{"formula": "zinc-blende GaAs", "case": "Cl interstitial migration, path: the lowest for long-range travel, charge -1", "xc": "HSE06", "remark": "the same calculation in r2SCAN missed its lab check", "lowest eigenvalue of the saddle-point elastic dipole tensor relative to the orientation-averaged ground state (positive for lattice expansion) [eV]": -4.7, "intermediate principal component of the activation elastic dipole, saddle point minus orientation-averaged ground state (positive if it expands the crystal) [eV]": -1.1, "largest principal value of the saddle-point elastic dipole tensor relative to the orientationally averaged ground-state dipole tensor (positive for lattice expansion) [eV]": 9.6}